First-principles data

Q: What does GGA-PBEsol give for a neutral Se vacancy (site 7 of 7) in a sheet of Hf2Ti2Se7Te (36-atom cell) (remark: doubtful)?
A: The work function φ is 5.04 eV.

Q: What does WC give for the (001) surface of Ba2SnTe3 (space group C2/c) (9.0 Å film)?
A: The calculated smallest valence-to-conduction band gap at the same k-point is 1.845 eV.

Task: estimate the DFT-LDA result for trigonal Ba6PtSb2 (space group No. 157).
Answer: DOS near E_F (about ±0.4 eV) 0.851 states/eV per atom

Q: What does PET-OMat-S (machine-learned potential) give for a Bi_Sn center in monoclinic GeSi5C5Sn (space group No. 6) (substitution level 1/4)?
A: The substitutional energy is 2.41 eV.

Task: estimate the TASK result for monoclinic FrGaS2 (space group No. 15).
Answer: harmonic average of the effective mass of holes over crystal directions 2.851 m0

Task: estimate the r2SCAN meta-GGA result for Ba4As2O (space group I4mm).
Answer: cell volume per atom 33.0 Å³ per atom

Task: estimate the r2SCAN meta-GGA result for orthorhombic ZrTi2Co3Cu6 (space group No. 69).
Answer: polycrystalline transverse sound velocity 2.669 km/s and Debye temperature Θ_D from the average sound velocity 385.5 K

Q: What does mBEEF give for monoclinic Nb3CoSb (space group No. 11)?
A: The DOS near E_F (about ±0.4 eV) is 0.741 states/eV per atom.